interstitial H in amorphous InGaZnO4 (cooled at 270 K/ps) (charge -1, with H bonded to In at 1.76 Å, Zn at 2.10 Å, and 2.50 Å from the nearest O) was studied in r²SCAN (remark: a learned potential made the glass; this method's wavenumbers just missed their lab check), where its highest harmonic wavenumber of H equals 1645 cm^-1 and its QTAIM charge of H equals -0.38 e.